1. rhodium diarsenide(100) surface (space group P21/c): DFT (r2SCAN) surface formation energy 1.06 J m-2
2. AgGa(CO3)2(0001) surface (space group R-3), another cut of the same face: r2SCAN+rVV10 (remark: may be polar) surface formation energy 1.15 J m-2
3. Zn4PS2Br (space group I-42m), (211) surface: DFT (r2SCAN) surface formation energy 0.54 J m-2
4. Mg2CdO3(10-12) surface (space group P-3m1): DFT (r2SCAN) surface formation energy 0.88 J m-2
5. Mn3Fe3SiBP (space group P-6), (11-20) surface: DFT (r2SCAN) surface formation energy 2.14 J m-2
6. double perovskite Sr2CaTeO6(11-1) surface: DFT (r2SCAN) surface formation energy 1.25 J m-2
7. Ca3AsTe (space group I4/mmm), (001) surface: DFT (r2SCAN) surface formation energy 0.27 J m-2
8. YOsIr(211) surface (space group Imma): DFT (r2SCAN) surface formation energy 2.20 J m-2
9. CoPd (space group Cmcm), (021) surface: RPBE surface formation energy 1.51 J m-2
10. LiCaYMg3N4 (space group P3m1), (0001) surface: r2SCAN+rVV10 (remark: may be polar) surface formation energy 1.11 J m-2
11. PbMg8Hf7F48(210) surface (space group Fm-3m): DFT (r2SCAN) (remark: may be polar) surface formation energy 0.85 J m-2
12. CuSiB6(010) surface (space group Cmce), another cut of the same face: DFT (r2SCAN) (remark: may be polar) surface formation energy 1.87 J m-2
13. Ba6ScAl4IrO15 (space group Pc), (10-1) surface: DFT (r2SCAN) (remark: may be polar) surface formation energy 1.06 J m-2
14. FeSi (space group Pm-3m), (221) surface, no spin: DFT (PBEsol) surface formation energy 2.49 J m-2
15. Y4Hf5N10(10-3) surface (space group P2/m): DFT (r2SCAN) surface formation energy 1.57 J m-2
16. Ge5Te2S8(110) surface (space group I-4): DFT (r2SCAN) surface formation energy 0.47 J m-2